{"formula": "gas-phase ion-pair formation e⁻ + Hdmae → NMe2⁻ + CH2CH2OH⁺ (rearranged) + e⁻", "case": "parent molecule: 2-dimethylaminoethanol", "xc": "ωB97M-V//ωB97X-D3(BJ)", "remark": "not checked against measurements", "thermochemical threshold energy at 0 K [eV]": 9.21}
{"formula": "Langmuir–Hinshelwood step cyclo[CCHCHCHCHCH](a) + O(a) → cyclo[CCHCHCCHCH](a) + OH(a) over W(110)", "xc": "optB88-vdW//rev-vdW-DF2", "remark": "the same calculation in rev-vdW-DF2 missed its lab check", "activation barrier from the separately adsorbed reactants [eV]": 1.73}
{"formula": "alpha-Al2O3", "sg": "R-3c", "case": "Co on Al's site", "xc": "G₀W₀@r²SCAN + r²SCAN relaxation energies", "remark": "less sure for a partly filled d or f shell; the host's gap may be too narrow; not converged with the cell's size; not checked against measurements", "transition level above valence band (+1/0) [eV]": 2.18}
{"formula": "Ir(211) with adsorbed cyclo-CH₂CH₂CH₂CH₂CH₂", "xc": "RPBE//rev-vdW-DF2", "remark": "the same calculation in rev-vdW-DF2 missed its lab check", "adsorption energy (negative if bound) [eV]": 0.15, "formation energy (against CH4(g) and H2(g)) [eV]": 4.26}
{"formula": "cubic strontium titanate", "sg": "Pm-3m, cubic", "case": "B(O)", "xc": "DD-RSH-CAM", "remark": "a charge may not be stable; a further charge may be stable", "highest stable charge [e]": 5, "lowest stable charge [e]": -3}
{"formula": "electron-impact cracking of TaCl₄I gas to TaCl₃I⁺ + Cl + 2e⁻", "xc": "PBE0-D3(BJ)//ωB97X-D3(BJ)", "remark": "not checked against measurements", "thermochemical threshold energy at 0 K [eV]": 10.57}
{"formula": "NH₂/H-terminated Si(100)-(2×1) (one of each per dimer, all NH₂ on the same side of the dimer row)", "case": "C atom (in C5H8O2; bonded to H and 2 C) of reacted acetylacetone (enol) (inserted into a surface Si-Si bond), adsorption density 0.85 nm⁻²", "xc": "r²SCAN on r²SCAN+rVV10 geometries", "remark": "other products may be lower", "Bader charge of C (ground state) [e]": 0.12, "Bader charge of C (with the core hole, counting its charge) [e]": -1.25, "adsorbate's gain of Bader electrons with the core hole (which overstates the charge transfer)": 0.21}
{"formula": "pristine TiN (100) facet", "case": "O atom (in C8H10O2Ru; bonded to C, and to Ti of the surface; O-C 1.20 Å, O-surface Ti 2.22 Å) of the adsorbed product of the step Ru(dmbd)(CO)3 → Ru(dmbd)(CO)2* + CO* (dmbd = 2,3-dimethylbutadiene), adsorption density 0.86 nm⁻²", "xc": "r²SCAN ΔSCF on r²SCAN+rVV10 geometries", "remark": "not checked against measurements; the product may have lower forms", "core-level O 1s binding-energy shift (relative to O bonded to C in gaseous Ru(dmbd)(CO)3, after adding the adsorbate-free surface's work function) [eV]": -4.09, "initial-state part of the O 1s shift (relative to O bonded to C in gaseous Ru(dmbd)(CO)3, after adding the adsorbate-free surface's work function) [eV]": -1.82, "final-state (screening) part of the O 1s shift (relative to O bonded to C in gaseous Ru(dmbd)(CO)3, after adding the adsorbate-free surface's work function) [eV]": -2.27}
{"formula": "near-interface N dangling bond back-bonded to two Si for Si₂N₂O on Si(001)", "case": "4.6 Å into the amorphous Si2N2O from interface 1, total charge 0, reaction: N-H → bare N + H on a nearby anion", "xc": "r²SCAN + transition-state theory with a kT/h prefactor", "remark": "one path at one site in one model; not checked against measurements", "log10 of the zero-point-corrected forward rate per second (at 125 °C)": -20.2, "log10 of the zero-point-corrected forward rate per second (at 400 °C)": -6.5, "log10 of the zero-point-corrected reverse rate per second (at 125 °C)": 4.9, "log10 of the zero-point-corrected reverse rate per second (at 400 °C)": 8.4}
{"formula": "fluorinated monoclinic HfO2(001), with 7.6 bridging F per nm²", "case": "recoil ejection of F from the surface, kick along the outward normal to the F atom, which has 2 F-Hf bonds to the surface and is outermost, 1.06 nm² cell at 0 K, one trajectory after a recoil of 8.735 eV", "xc": "r²SCAN molecular dynamics", "remark": "the fragment may still share charge with the slab where its flight was stopped", "gain in potential energy (at 55.83 fs) [eV]": 6.32}
{"formula": "amorphous phase of In-Ga-Zn-O with 5:1:6 cation stoichiometry", "case": "In atom (bonded to 6 O; 3.51 Å from the defect) at interstitial H (charge -1; as a hydroxyl; nearest metals Zn at 2.4 Å, Zn at 2.5 Å, In at 2.6 Å, In at 2.6 Å and In at 3.1 Å)", "xc": "HSE06 on r²SCAN geometries", "remark": "such values missed their lab check, which had only other elements; a learned potential made the glass; it may ionize in a larger cell; metals trap two of the electrons, and in HSE06 such forms are almost never as stable as charge +1; includes a lasting rearrangement of the glass", "quadrupole coupling C_Q of ¹¹⁵In [MHz]": 172}
{"formula": "gas-phase reaction RhCp(CO)(py) → RhCp(py) + CO", "case": "py: pyridine", "xc": "PBE0-D3(BJ)", "Rh-C distance to the leaving ligand in the reactant [Å]": 1.812, "total Wiberg-Mayer bond order to the leaving ligand": 1.21, "relaxed force constant of the bond that breaks [N/m]": 365, "Bader charge on the leaving ligand in the reactant [e]": -0.25, "electronic dissociation energy to unrelaxed fragments [kJ/mol]": 272}
{"formula": "the gas-phase dissociation SiF3(SH)⁻ (in loosely held pieces) → SiF2(SH) + F⁻", "xc": "ωB97M-V//ωB97X-D3(BJ)", "remark": "not checked against measurements", "dissociation energy at 0 K [eV]": 3.55}
{"formula": "non-crystalline Ga-Zn oxide of metal composition Ga:Zn = 1:1", "case": "Zn atom (bonded to 4 O; 2.78 Å from the defect) at an O vacancy (charge +2; the missing O was bonded to 1 Ga and 3 Zn; nearest metals Ga at 2.5 Å, Zn at 2.6 Å, Zn at 2.7 Å, Zn at 2.8 Å and Ga at 3.6 Å)", "xc": "HSE06 on r²SCAN geometries", "remark": "such values missed their lab check; a learned potential made the glass; includes a lasting rearrangement of the glass", "quadrupole coupling C_Q of ⁶⁷Zn [MHz]": 22.6}
{"formula": "the reaction MoF5* + H* → MoF4* + HF* on Si-terminated tetragonal MoSi2(112)", "xc": "RPBE//rev-vdW-DF2", "remark": "only an estimate, as no saddle converged; further bonds break past the saddle", "activation barrier from the separately adsorbed reactants [eV]": 1.84}
{"formula": "H₃PO₄-assisted Si(NH₂)₂(OH)-N(SiH₃)₂ + H2O reaction (aqueous Si–N cleavage, silicon nitride cluster model)", "case": "with 3 extra explicit water molecules and 1 M etchant, via an associative route", "xc": "ωB97M-V/SMD//B3LYP-D4", "remark": "this method missed its lab check; probably overstates the barrier, as another protonated group would leave first; ωB97M-V's Si-N barriers are far below those from measured etch rates", "Gibbs energy barrier at 25 °C (largest rise from the reactants or any minimum reached first) [kJ/mol]": 58.5, "log10 of the Eyring rate per bond in s⁻¹ (25 °C, 1 mol/L of etchant)": 2.6}